Simulation summary

DFT (PBE) run on Fe3Co2Ni (space group Cmmm, #65), +1% biaxial strain in the (001) plane finished: maximum first-shell bond length around nickel = 2.969 angstrom, strain perpendicular to the (001) plane = -1.738 %